DFT results

We ran PBEsol on Ni4In5Sn3 intermetallic [P-43m] and found that its electronic density of states near the Fermi level (within about 0.4 eV) is 0.368 states/eV per atom, its shear modulus (VRH average) is 43.53 GPa, its VRH-averaged elastic modulus E is 113.5 GPa, its single-crystal elastic constant C11 is 162.7 GPa, its single-crystal elastic constant C12 is 63.64 GPa and its single-crystal elastic constant C44 is 39.94 GPa.

We ran r2SCAN-L on PtPd2 intermetallic [P-3m1] and found that its electronic density of states near the Fermi level (within about 0.4 eV) is 1.722 states/eV per atom.